crystal, space group, case, method, result
Sc5Sb4S, #139, temperature: 300, "self-consistent phonons (a learned potential corrected by r2SCAN, on DFT's structure as the potential relaxed it when warm)", "lowest static frequency in the superlattice at 300 K by SCPH in a potential corrected to r2SCAN 14 cm⁻¹; static frequency of the softest mode that doubles the cell at 300 K by SCPH in a potential corrected to r2SCAN 27 cm⁻¹; static frequency of the lowest optical mode at Γ at 300 K by SCPH in a potential corrected to r2SCAN 47 cm⁻¹; anharmonicity σ, with zero-point motion, at 300 K by SCPH in a potential corrected to r2SCAN 0.24; volume at 300 K by SCPH in a potential corrected to r2SCAN 24.30 Å³ per atom; vibrational free energy at 300 K by SCPH in a potential corrected to r2SCAN -28.0 meV per atom"
ordered Mg0.5Hg0.5O, #166, temperature: 300, "self-consistent phonons (a learned potential corrected by r2SCAN, on DFT's structure as the potential relaxed it when warm)", "lowest static frequency in the superlattice at 300 K by SCPH in a potential corrected to r2SCAN 45 cm⁻¹; static frequency of the softest mode that doubles the cell at 300 K by SCPH in a potential corrected to r2SCAN 45 cm⁻¹; static frequency of the lowest optical mode at Γ at 300 K by SCPH in a potential corrected to r2SCAN 131 cm⁻¹; static frequency of the lowest optical mode at Γ, if it's polar, at 300 K by SCPH in a potential corrected to r2SCAN 131 cm⁻¹; anharmonicity σ, with zero-point motion, at 300 K by SCPH in a potential corrected to r2SCAN 0.22; volume at 300 K by SCPH in a potential corrected to r2SCAN 13.51 Å³ per atom"
Rb2PO3, #12, temperature: 300, "self-consistent phonons (a learned potential corrected by r2SCAN+rVV10, on DFT's structure as the potential relaxed it when warm)", "lowest static frequency in the superlattice at 300 K by SCPH in a potential corrected to r2SCAN 26 cm⁻¹; static frequency of the softest mode that doubles the cell at 300 K by SCPH in a potential corrected to r2SCAN 35 cm⁻¹; static frequency of the lowest optical mode at Γ at 300 K by SCPH in a potential corrected to r2SCAN 46 cm⁻¹; anharmonicity σ, with zero-point motion, at 300 K by SCPH in a potential corrected to r2SCAN 0.22; volume at 300 K by SCPH in a potential corrected to r2SCAN 19.99 Å³ per atom; vibrational free energy at 300 K by SCPH in a potential corrected to r2SCAN 19.2 meV per atom"